{"compound": "α-cristobalite SiO2(101) with 4.9 single silanols per nm²", "system": "etch step (*O)3Si(OH) + HF(g) + H2O(g) → (*O)2SiF(OH) + *OH + H2O(g) (HF breaking the Si-O back bond, with H2O as the proton's relay), 1.63 nm² cell", "method": "rev-vdW-DF2//r2SCAN+rVV10", "remark": "not checked against measurements; a better way to the gas may need less", "desorption energy of the gaseous reaction product [eV]": 0.48}
{"compound": "mono-H-terminated Si(111), one H per top-layer Si", "system": "etch step (*Si)SiF3 + HCl(g) → *SiH + SiClF3(g) (HCl breaking the last Si-Si back bond; once the site has reacted with 2 HF), 1.15 nm^2 surface supercell", "method": "rev-vdW-DF2//r2SCAN+rVV10", "remark": "not checked against measurements; a better way to the gas may need less; other bonds change too; the product probably lies well above its usual form", "desorption energy of the gaseous reaction product [eV]": 0.25}
{"compound": "(0001) surface of β-Si3N4 covered by 6.0 NH2 and 6.0 NH per nm²", "system": "reaction N-H* + HfCp(NMe2)3 → N-Hf(C5H5)(NMe2)2* + HNMe2 (first ligand exchange), periodic surface cell, 1.50 nm²", "method": "ωB97M-V//r2SCAN+rVV10", "remark": "not checked against measurements; includes a rearrangement after desorption", "energy cost of desorbing the gaseous product from the surface [eV]": -0.36}
{"compound": "Cl-covered Si(001)-2×1", "system": "reaction GeH4(g) + Cl* → GeH3* + HCl(g) (exchange with a surface group; the two bonds swap partners) at a surface Ge atom next to Ge, 2.36 nm² cell", "method": "ωB97M-V//r2SCAN+rVV10", "remark": "not checked against measurements; includes a rearrangement after desorption", "energy cost of desorbing the gaseous product from the surface [eV]": -0.09}